{"compound": "Hf3Ni4Si4", "space_group": "Immm", "system": "(001) facet, treated as non-magnetic", "method": "DFT-r2SCAN", "γ_surf [J m⁻²]": 2.2}
{"compound": "NiPt2Be3", "space_group": "P-3m1", "system": "(10-13) facet", "method": "DFT-r2SCAN", "γ_surf [J m⁻²]": 2.1}
{"compound": "LaWB4", "space_group": "Cmmm", "system": "(130) surface", "method": "r2SCAN+rVV10", "γ_surf [J m⁻²]": 2.4}
{"compound": "Zr2AlN MAX phase", "system": "(21-30) facet", "method": "DFT-r2SCAN", "γ_surf [J m⁻²]": 1.9}
{"compound": "La3CBi", "space_group": "Pnma", "system": "(103) facet", "method": "DFT-r2SCAN", "γ_surf [J m⁻²]": 0.8}
{"compound": "La8Ta6SiTeO32", "space_group": "P1", "system": "(111) facet", "method": "DFT-r2SCAN", "γ_surf [J m⁻²]": 1.0}
{"compound": "Pt2Ti4N3", "space_group": "P-3m1", "system": "(01-13) facet", "method": "DFT-PBEsol", "γ_surf [J m⁻²]": 1.6}
{"compound": "CaAl2ThO6", "space_group": "Pmc21", "system": "(100) facet", "method": "DFT-r2SCAN", "γ_surf [J m⁻²]": 1.5}